First-principles data

tetragonal Rh$_{2}$PtS$_{4}$ (I4$_{1}$/amd, no. 141) was studied in r2SCAN+SOC, where its electronic density of states near the Fermi level (within about 0.4 eV) equals 0.509 states/eV per atom.
Neutral Al on the Au site (next to 4 Al, 6 Au, 3 Mg and 1 Sc) in rhombohedral Al$_{2}$Au$_{4}$ScMg (R$\bar{3}$m, no. 166) (32-atom cell) was studied in HSE06, where its electronic density of states near the Fermi level (within about 0.4 eV) equals 0.304 states/eV per atom.
Within WC, trigonal Zr$_{5}$Te$_{6}$ (P$\bar{3}$m1, no. 164) is found to have an electronic density of states near the Fermi level (within about 0.4 eV) of 0.620 states/eV per atom.
A neutral S vacancy (site 3 of 8) in SnZrNb2S8 (P3m1) (48-atom cell) was studied in HSE06+D3(BJ), where its electronic density of states near the Fermi level (within about 0.4 eV) equals 0.347 states/eV per atom.
EuMg2Sb2 (P-3m1) was studied in r2SCAN, where its electronic density of states near the Fermi level (within about 0.4 eV) equals 1.276 states/eV per atom, its electron spin polarization in an energy window around E$_{F}$ equals 98.39 % and its highest spin magnetic moment among all atomic sites equals 6.562 μB.
A neutral Sc vacancy in AlB2-type Zn$_{2}$Sc (36-atom cell) was studied in PBEsol, where its electronic density of states near the Fermi level (within about 0.4 eV) equals 0.668 states/eV per atom.
Mo replacing Nb in orthorhombic PdNb$_{2}$ (Fmmm, no. 69) (1 in 18) was studied in HISS, where its electronic density of states near the Fermi level (within about 0.4 eV) equals 0.531 states/eV per atom.
Within PBEsol, a neutral Cu vacancy in hexagonal CuPtNb (P$\bar{6}$m2, no. 187) (36-atom cell) is found to have an electronic density of states near the Fermi level (within about 0.4 eV) of 0.622 states/eV per atom.
Within BEEF-vdW, Nb replacing Sn in cubic Sn$_{2}$Ir (Fm$\bar{3}$m, no. 225) (1 in 16) is found to have an electronic density of states near the Fermi level (within about 0.4 eV) of 0.413 states/eV per atom.
Within LDA (VWN), In replacing Au (8-fold site) in tetragonal Au$_{6}$Mg (P4/mmm, no. 123) (1 in 24) is found to have an electronic density of states near the Fermi level (within about 0.4 eV) of 0.296 states/eV per atom.
Si substituting for Ge in Co6BGe2 (P-62m) (1 in 6) was studied in HSE06 (remark: doubtful: the cells may be in different spin or electronic states, so their differences needn't come from the stated change), where its electronic density of states near the Fermi level (within about 0.4 eV) equals 0.187 states/eV per atom, its electron spin polarization in an energy window around E$_{F}$ equals -29.24 %, its M$_{tot}$ per cell equals 24.16 μB and its highest spin magnetic moment among all atomic sites equals 1.640 μB.
A neutral Te vacancy in trigonal ZrHf$_{2}$S$_{4}$Te$_{2}$ (P$\bar{3}$m1, no. 164) (36-atom cell) was studied in vdW-DF, where its electronic density of states near the Fermi level (within about 0.4 eV) equals 0.312 states/eV per atom.
Within HSE06, orthorhombic ordered Ta$_{1.5}$Nb$_{0.5}$Ru (Amm2, no. 38) (remark: doubtful: the average over energy may be far from the value at the Fermi level itself, and can even change the other way) is found to have an electronic density of states near the Fermi level (within about 0.4 eV) of 0.595 states/eV per atom.
tetragonal ordered PdIn$_{0.75}$Al$_{0.25}$ (P4/mmm, no. 123) was studied in r2SCAN+D3(BJ) (remark: doubtful), where its electronic density of states near the Fermi level (within about 0.4 eV) equals 0.289 states/eV per atom.
Within BLYP, Ni replacing Pd (next to 6 Sn and 3 Y) in trigonal SnPdY (P31m, no. 157) (1 in 9) is found to have an electronic density of states near the Fermi level (within about 0.4 eV) of 0.412 states/eV per atom.
Cu substituting for Pd in Mg2YPd (Cmcm) (1 in 6) was studied in PBEsol, where its electronic density of states near the Fermi level (within about 0.4 eV) equals 0.572 states/eV per atom.
A neutral Sn vacancy (4-fold site) in trigonal Sn$_{3}$In$_{3}$Au$_{3}$Pd (P3m1, no. 156) (30-atom cell) was studied in r2SCAN (remark: doubtful), where its electronic density of states near the Fermi level (within about 0.4 eV) equals 0.361 states/eV per atom.
cubic CuFr$_{2}$F$_{6}$ (Fm$\bar{3}$m, no. 225) was studied in PBEsol, where its electronic density of states near the Fermi level (within about 0.4 eV) equals 0.341 states/eV per atom, its electron spin polarization in an energy window around E$_{F}$ equals 82.94 % and its highest spin magnetic moment among all atomic sites equals 0.498 μB.
A neutral Ag vacancy (next to 6 Ag and 8 Sc) in orthorhombic CuAg$_{5}$Sc$_{6}$ (Immm, no. 71) (24-atom cell) was studied in r2SCAN, where its electronic density of states near the Fermi level (within about 0.4 eV) equals 0.859 states/eV per atom.
tetragonal CuIr$_{4}$Sr$_{2}$Sb$_{3}$ (P$\bar{4}$m2, no. 115) was studied in PBEsol, where its electronic density of states near the Fermi level (within about 0.4 eV) equals 0.505 states/eV per atom.
Within PBEsol, Fe replacing Ru (8-fold site) in tetragonal CoRu$_{3}$V$_{4}$ (P4/mmm, no. 123) (1 in 12) is found to have an electronic density of states near the Fermi level (within about 0.4 eV) of 1.323 states/eV per atom, an electron spin polarization in an energy window around E$_{F}$ of 8.28 %, a M$_{tot}$ per cell of 9.973 μB and a highest spin magnetic moment among all atomic sites of 1.895 μB.
Within mBEEF, AlV$_{2}$C MAX phase (P6$_{3}$/mmc, no. 194) is found to have an electronic density of states near the Fermi level (within about 0.4 eV) of 0.541 states/eV per atom.
A neutral In-on-Al antisite (site 4 of 4) in In2Al2N3Sb (Pm) (32-atom cell) was studied in r2SCAN+SOC, where its electronic density of states near the Fermi level (within about 0.4 eV) equals 0.118 states/eV per atom.
A neutral Bi vacancy (site 2 of 2) in monoclinic Bi$_{3}$La$_{6}$SbTe$_{2}$ (C2/m, no. 12) (36-atom cell) was studied in r2SCAN+D3(BJ), where its electronic density of states near the Fermi level (within about 0.4 eV) equals 0.472 states/eV per atom.